{"compound": "CaI2", "space_group": "P-3m1", "experiment": "density = 3.96 g/cm³ (hexagonal)", "method": "HSE06+D3", "theoretical E_g^dir [eV]": 5.24, "crystallographic density D_x [g/cc]": 4.27, "formation energy ΔE_cp relative to the most competing phases [meV/atom]": -694}
{"compound": "Pd5Co", "space_group": "Cmmm", "method": "r2SCAN meta-GGA", "bulk elastic modulus [GPa]": 180}
{"compound": "Sr4GeP4", "space_group": "P-43n", "method": "HSE06 hybrid DFT", "theoretical E_g^dir [eV]": 1.75}
{"compound": "In2Y2S", "space_group": "R-3m", "method": "r2SCAN meta-GGA", "bandwidth of hyperbolic dispersion [eV]": 0.00, "C*_ab": 9, "L*": 78, "red–green coordinate a*": 0.00, "CIELAB b*": 9, "smallest principal value of ħω_p [eV]": 3.34}
{"compound": "pyrite-type MgTe2", "method": "an optimally tuned hybrid (PBE-based)", "tuned short-range Hartree–Fock exchange fraction [%]": 31.3, "Wannier spread Ω of the orbital used for tuning [Å²]": 3.35}
{"compound": "GaScZn3O6", "space_group": "R3m", "system": "(10-11)-oriented surface", "method": "r2SCAN meta-GGA", "surface energy γ [J/m2]": 1.2}
{"compound": "BiYCaSrO6", "space_group": "P-1", "system": "wavelength: 589", "method": "HSE06 with independent particles, at long wavelengths", "static refractive index (HSE06, independent-particle approximation)": 1.94, "HSE06 independent-particle birefringence in the long-wavelength limit": 0.019}
{"compound": "CdGaSbS", "space_group": "R3m", "method": "derived from AMSET without the carriers' screening of phonons (r2SCAN's bands fitted to HSE06's, with spin-orbit coupling), and from the phonons' Boltzmann equation (r2SCAN+rVV10)", "ZT_max (n-type, T = 600 K, κ_ph scaled from 300 K)": 0.080}